Compound, Symmetry, Theory, Result, experiment
KMgAs, P4/nmm, r2SCAN, density 2.86 g/cm³; energy above competing phases -123 meV/atom; cohesive energy 2.66 eV/atom, -
HfFeAl, Amm2, r2SCAN, density 9.24 g/cm³; energy above competing phases 9 meV/atom; cohesive energy 5.26 eV/atom; states at Fermi level 0.56 per eV per atom, -
monoclinic BiS2Sc, P21/m, r2SCANh, density 5.31 g/cm³; energy above competing phases 54 meV/atom, -
Cu2HgGeSe2S2, C2, r2SCAN, density 6.02 g/cm³; energy above competing phases 19 meV/atom; cohesive energy 3.22 eV/atom, -
orthorhombic RbSe3Tl, Cmc21, r2SCAN, density 5.42 g/cm³; energy above competing phases 31 meV/atom; cohesive energy 2.70 eV/atom, -
monoclinic N2Zr5, C2/c, PBEsol, density 6.83 g/cm³; energy above competing phases 19 meV/atom; states at Fermi level 0.66 per eV per atom, -
Hg2Mo2O7, P2/c, r2SCAN, density 6.98 g/cm³; energy above competing phases -4 meV/atom; cohesive energy 4.55 eV/atom, -
Fe8Co2Ga, C2/m, r2SCAN, density 8.20 g/cm³; energy above competing phases 26 meV/atom; cohesive energy 4.62 eV/atom; states at Fermi level 0.46 per eV per atom, -
alpha-N4Si3, -, r2SCAN, density 3.19 g/cm³; energy above competing phases -497 meV/atom; cohesive energy 6.02 eV/atom, "density 3.184 g/cm³ (α, theoretical density from lattice constants), cohesive energy 3993.2 kJ/mol (α)"
SrCaGe, Pnma, r2SCAN, density 3.63 g/cm³; energy above competing phases -32 meV/atom; cohesive energy 3.31 eV/atom, -
tetragonal Ir2MnTa, P4/mmm, r2SCAN, density 17.39 g/cm³; energy above competing phases -10 meV/atom; cohesive energy 6.96 eV/atom; states at Fermi level 0.54 per eV per atom, -
monoclinic BeO3Si, P21, r2SCAN+rVV10, density 2.71 g/cm³; energy above competing phases 93 meV/atom; cohesive energy 6.39 eV/atom, -
orthorhombic KTe6Zr2, Amm2, r2SCAN+rVV10, density 5.82 g/cm³; energy above competing phases -8 meV/atom; cohesive energy 4.07 eV/atom; states at Fermi level 0.13 per eV per atom, -
orthorhombic BV, Pnma, r2SCAN, density 5.70 g/cm³; energy above competing phases 9 meV/atom; cohesive energy 6.34 eV/atom; states at Fermi level 0.24 per eV per atom, "BV (CrB type, Cmcm): density 5.44 g/cm³ (pycnometry)"
orthorhombic BiO4Sr2, Pbam, r2SCAN, density 6.57 g/cm³; energy above competing phases 41 meV/atom; cohesive energy 4.72 eV/atom; states at Fermi level 0.29 per eV per atom, -
tetragonal CuRh2Zr, P4/mmm, r2SCAN, density 10.14 g/cm³; energy above competing phases -31 meV/atom; cohesive energy 5.75 eV/atom; states at Fermi level 0.71 per eV per atom, -
tetragonal As4CaSi2Zn, I-4, r2SCAN, density 3.99 g/cm³; energy above competing phases 165 meV/atom; cohesive energy 3.40 eV/atom, -
monoclinic C2N2PbS2, C2/c, r2SCAN+rVV10, density 4.18 g/cm³; energy above competing phases 248 meV/atom; cohesive energy 4.84 eV/atom, density 3.82 g/cm³ (given as specific gravity)
tetragonal LaMg4Sn2, P42/mnm, r2SCAN, density 4.43 g/cm³; energy above competing phases 19 meV/atom; cohesive energy 2.88 eV/atom; states at Fermi level 0.31 per eV per atom, -
trigonal Bi2Sr2Te5, P-3m1, rev-vdW-DF2, density 6.34 g/cm³; energy above competing phases 32 meV/atom, -
tetragonal Si2Zr3, P4/mbm, PBEsol, density 6.02 g/cm³; energy above competing phases -32 meV/atom; states at Fermi level 0.81 per eV per atom, "density 5.9 g/cm³ (tetragonal, theoretical density)"
monoclinic O6Sr3W, P21/c, r2SCAN, density 6.11 g/cm³; energy above competing phases 6 meV/atom; cohesive energy 6.02 eV/atom, -
orthorhombic S5SbY7, Cmcm, PBEsol, density 5.21 g/cm³; energy above competing phases 10 meV/atom; states at Fermi level 0.64 per eV per atom, -
monoclinic CaO4Sr, C2/m, r2SCAN+rVV10, density 3.95 g/cm³; energy above competing phases 39 meV/atom; cohesive energy 4.75 eV/atom, -